Within revM06, Ba2HfS2Te2 (#139) is found to have a calculated minimum direct band gap of 2.237 eV. Within PBEsol+D3, the lithium thallium gallium telluride Li2TlGaTe4 (#82) (uniaxial strain ε = +2% along [001]) is found to have a calculated minimum direct band gap of 0.997 eV.